Computed values

Within r2SCAN+rVV10, monoclinic SbSe7Sn4 [#8] is found to have a shear modulus of 17 GPa and a Young's modulus of 43 GPa. BaCu3As2 [C2/m] was studied in DFT (r2SCAN), where its volume equals 19 Å³ per atom. Within PBEsol, with HSE06's band energies, Cd4OS3 [P-43m] is found to have a momentum relaxation time of holes of 16 fs, a hole mobility from full matrix elements, along the best axis of 24 cm²/(V s), a size of the Seebeck coefficient with 10¹⁸ holes per cm³, by that model of 570 μV/K, a holes' density-of-states mass on HSE06's bands of 2.14 mₑ, a weighted electron mobility, the mobility times the density-of-states mass to the power 3/2 of 42 cm²/(V s) and a weighted hole mobility, the mobility times the density-of-states mass to the power 3/2 of 74 cm²/(V s). Within DFT (r2SCAN), the (211) surface of RhZn [Pm-3m] is found to have a surface energy of 2.1 J/m².